Simulation summary

At the DFT (r2SCAN) level, the (10-2) surface of stoiberite (V$_{2}$Cu$_{5}$O$_{10}$) (top layer Cu, then O) shows a surface formation energy of 0.81 J m⁻².